Computed values

monoclinic O2Zr [P21/c, No. 14], W(Zr), in its lowest form at each charge
functional: DD-r2SCAN
remark: the supercell may bias an open shell's anisotropy; not checked against measurements
slope of defect formation energy vs. (001) biaxial tensile strain, charge state +1, Fermi level at VBM: 133 meV/%
strain sensitivity of the charged-state formation energy at the VBM, q = +1, uniaxial tensile stress along [100], signed per unit tensile strain: 68 meV/%

the reaction Ni(CH2CHCH2)Cp(g) + 2 SiH3Cl(g) → NiSi(s) + 8/5 CpH(g) + SiCl2(g) + 16/5 H2(g)
functional: rev-vdW-DF2
remark: this method missed its lab check, putting depositions too far uphill
electronic reaction energy ΔEr: -0.11 eV
ΔrG at 200 °C, pi = 1 bar for every gas: -1.90 eV
ΔrG at 300 °C, pi = 1 bar for every gas: -2.23 eV
ΔrG at 400 °C, pi = 1 bar for every gas: -2.56 eV

amorphous In-Ga-Zn-O (In:Ga:Zn = 1:4:1), O atom (bonded to 3 Ga; 3.55 Å from the defect) at interstitial H (charge -1; as a hydroxyl; nearest metals Ga at 2.4 Å, In at 2.4 Å, Ga at 2.6 Å, Ga at 2.7 Å and Ga at 3.3 Å)
functional: HSE06 on r2SCAN geometries
remark: such values missed their lab check; a learned potential made the glass; metals trap two of the electrons, and in HSE06 such forms are almost never as stable as charge +1; includes a lasting rearrangement of the glass
¹⁷O quadrupole coupling C_Q (eQV_zz/h): 4.31 MHz

gaseous LaFCl2, name: dichlorofluorolanthanum
functional: ωB97M-V//ωB97X-D3(BJ)
Cl 3p weight in the hole orbital created by vertical ionization: 97 %
RMS radius of the vertically ionized orbital: 2.5 Å

sinoite (N2OSi2), O(N)–Vac(N) pair, in its lowest form at each charge
functional: DFT (r2SCAN)
remark: not checked against measurements
relaxation volume for q = -1, EF at the VBM: 4.7 Å3
Ω_rel for q = -1 with EF at the conduction-band minimum: -6.0 Å3

Bi3In5 [I4/mcm, No. 140], r2SCAN structure
functional: DFT-PBEsol
remark: without dispersion, so weakly bound layers or chains may lie too far apart
ρλ along the a axis at constant λ: 16.2 ×10⁻¹⁶ Ω m²
ρλ along the c axis at constant λ: 22.5 ×10⁻¹⁶ Ω m²
resistivity times electron mean free path (same λ for all states, from the directional mean of the conductivity): 17.9 ×10⁻¹⁶ Ω m²

alpha-quartz O2Si, C(Si)–Mg(Si) pair, charge -2, atom: C with 4 O at 1.28 to 1.46 Å, part of the defect
functional: PBEsol ΔSCF on r2SCAN geometries
remark: such values missed their lab check
C 1s core-level binding energy shift relative to substitutional C on the Si site in charge state 0: -2.84 eV

Hf(OiPr)4 adsorbed on bare TiN(100), coverage 0.56 per nm², intact
functional: r2SCAN+rVV10
substrate deformation energy E_def,sub: 0.84 eV
ΔE_def of the adsorbate: 3.47 eV
interaction energy between the distorted adsorbate and distorted surface: -8.38 eV
ΔEc,nl on adsorption (nonlocal dispersion term): -1.53 eV

w-Al0.67Sc0.33N(0001) capacitor (Pt(111) electrodes, shorted, V = 0), 8 cation planes thick, ordered alloy with zigzag chains of the rarer cation, fcc Pt strained to fit the film, abrupt single-domain model, with 1/3 N removed and 1/3 O added for each outermost cation at its top interface, polarized toward the top interface
functional: LDA on r2SCAN+rVV10 geometries
remark: not checked against measurements
shift in the top-electrode electron injection barrier, referenced to the stoichiometric interface: -0.69 eV

amorphous In-Ga-Zn-O (In:Ga:Zn = 1:1:2), O atom (bonded to 1 In, 1 Ga and 1 Zn at 1.89 to 2.06 Å), defect-free, quenched sample 6
functional: r2SCAN with semicore states
remark: such values missed their lab check; a learned potential made the glass
¹⁷O quadrupole coupling C_Q (eQV_zz/h): 3.56 MHz

O3* dissociation to O2* + O* on Cl/Rh(111) with 6.0 Cl atoms/nm², 1.01 nm² cell
functional: harmonic transition-state theory on optB88-vdW//rev-vdW-DF2
remark: the same calculation in rev-vdW-DF2 missed its lab check on clean surfaces' barriers; an adsorbed state may be short-lived; it may split as it lands; the saddle has no imaginary mode on a rigid slab; the saddle is mainly another motion than the bond's breaking
log10(kf/s⁻¹) at 200 °C: 11.5
log10(kf/s⁻¹) at 300 °C: 11.7
log10(kf/s⁻¹) at 400 °C: 11.8

hydrogen loss from adsorbed SiHI (SiHI* → SiI* + H*) on the Si/Ti-terminated C54-TiSi2(131) slab with bulk axes a < b < c
functional: harmonic transition-state theory on optB88-vdW//rev-vdW-DF2
remark: the same calculation in rev-vdW-DF2 missed its lab check on barriers
log10(kf/s⁻¹) at 200 °C: 7.1
log10(kf/s⁻¹) at 300 °C: 8.3
log10(kf/s⁻¹) at 400 °C: 9.1

O-deficient, Bi-doped monoclinic Hf0.5Zr0.5O2 (P21/c), 12.5% of cation sites holding Bi and 3.12% of O sites empty for charge neutrality, stress-free, one quasi-random Hf14Zr14Bi4O62 cell
functional: DFT-PBEsol
remark: not checked against measurements
tr(ε∞)/3: 5.28

heterobilayer with PtSe2 on top of polar CuInP2Se6, √3×√3 on 1×1 cells, rotated by 30°, the polar layer strained to fit, the polar layer's dipole away from PtSe2, which lies on its side without the Cu
functional: rev-vdW-DF2 with spin-orbit coupling
remark: not checked against measurements
valence band offset (PtSe2 VBM minus polar-layer VBM): 0.359 eV
top of the PtSe2 valence band referred to the vacuum level under the polar layer: -5.161 eV

an O vacancy with added 2 H near the interface of amorphous Al2O3 on amorphous InGa3Zn2O8, 0.4 Å into the amorphous Al2O3 from interface 2
functional: DFT (r2SCAN)
remark: one site in one model; includes a wider rearrangement of the stack; a lower structure may be missing; the passivant doesn't stay bonded at the defect; an unsure charge correction; not checked against measurements
E_bind(2 H) referenced to free atoms, positive for binding, at EF = EV of a-InGa3Zn2O8: 8.56 eV
Eb relative to 2 free H atoms (positive if bound), EF at midgap of a-InGa3Zn2O8: 6.85 eV
Eb relative to 2 free H atoms (positive if bound), EF at the CBM of a-InGa3Zn2O8: 5.14 eV

non-polar orthorhombic (Pbcn) HfO2 with Ce on 6.25% of the cation sites, clamped to the polar phase's (001) plane at -1% biaxial strain, in its own lowest orientation, one quasi-random Hf30Ce2O64 cell
functional: r2SCAN+rVV10
remark: not checked against measurements
minimum pseudocubic lattice parameter: 4.996 Å
intermediate pseudocubic lattice parameter: 5.199 Å
longest edge of the pseudocubic cell: 5.663 Å

a-InGaO (In:Ga = 2:1), In atom (bonded to 6 O at 2.08 to 2.29 Å), defect-free, quenched sample 2
functional: HSE06 on r2SCAN geometries
remark: such values missed their lab check, which had only other elements; a learned potential made the glass
¹¹⁵In nuclear quadrupole coupling constant (C_Q): 209 MHz

Ga2O3 with an amorphous structure, Ga atom (bonded to 4 O; 3.41 Å from the defect) at interstitial H (charge +1; as a hydroxyl; nearest metals Ga at 2.4 Å, Ga at 2.6 Å, Ga at 2.6 Å, Ga at 3.1 Å and Ga at 3.4 Å)
functional: DFT (r2SCAN)
remark: not checked against measurements; a learned potential made the glass; includes a lasting rearrangement of the glass; without the cell's charged background, about 0.2 eV higher per unit of positive charge; with the core hole its sign may differ
initial-state Ga 1s core-level binding energy shift relative to the Ga average in the defect-free film: -0.04 eV
change in the atom's initial-state Ga 1s binding energy on introducing the defect: 0.09 eV

a rearranged form of bare monoclinic HfO2(001), after adsorbing 5.7 HF per nm², 1.05 nm² cell
functional: r2SCAN+rVV10
remark: a rebuilt layer, which a real surface needn't reach
energy of the highest occupied electronic state in the slab's upper half, with the vacuum level at zero: -7.92 eV
CBM of the slab's upper half vs. vacuum: -2.87 eV

MoSi2 [I4/mmm, No. 139], C11b structure, in uniaxial strain normal to (001), lateral lattice held
functional: DFT (r2SCAN)
volumetric strain at a tensile strain of 1.2%: 1.2 %
volumetric strain at a tensile strain of 3%: 3.0 %
volumetric strain at a tensile strain of 6%: 6.0 %
volumetric strain at a tensile strain of 9%: 9.0 %

gaseous Mo(EtCp)(CO), name: carbonyl(ethylcyclopentadienyl)molybdenum
functional: ωB97M-V//ωB97X-D3(BJ)
remark: not checked against measurements; spin-contaminated
EA_v: 0.53 eV

one Ta atom on free-standing monolayer 1T-PtSe2 with one Se vacancy in the upper face, where it lands from below
functional: r2SCAN+rVV10
remark: this method missed its lab check
height relative to the layer mid-plane (negative below): -2.11 Å

amorphous In-Ga-Zn oxide (In:Ga:Zn = 5:1:6), O atom (of a hydroxyl; neighbours Zn at 2.03 Å (which has 4 O), In at 2.25 Å (6 O), In at 2.33 Å (6 O); H at 0.971 Å; 0.97 Å from the defect) at interstitial H (charge +1; as a hydroxyl; nearest metals Zn at 2.4 Å, Zn at 2.6 Å, In at 2.7 Å, In at 2.9 Å and Zn at 3.0 Å), 1 eV broadening, energy scale calibrated to ZnO's measured peak
functional: r2SCAN with a full core hole
remark: not checked against measurements; a learned potential made the glass
O K-edge σ_abs at peak 1 of 2: 1.55 Mb
O K-edge absorption cross section at the 2nd of 2 peaks: 0.95 Mb

gas-phase reaction Zn(acac)2(NMe3) → Zn(acac)2 + NMe3, acac: acetylacetonato
functional: a collision-limit estimate on r2SCAN-D4//PBE0-D3(BJ)
remark: not checked against measurements; at the collision or kT/h limit
upper bound on log10(k∞/s⁻¹) at 300 °C: 13.1